First-principles data

With DFT-r2SCAN, we obtain for MgCr3HfN5 (P21/m) a maximum local magnetic moment of 2.38 μ_B and a ferromagnetic stabilization energy relative to the lowest competing magnetic order of -166 meV per magnetic atom.
With r²SCAN+U, we obtain for CrSi2O5 (Pmma, orthorhombic) a mass per unit volume of 2.78 g/cm^3 and a decomposition energy ΔE_d (compound minus competing phases) of 58 meV atom⁻¹.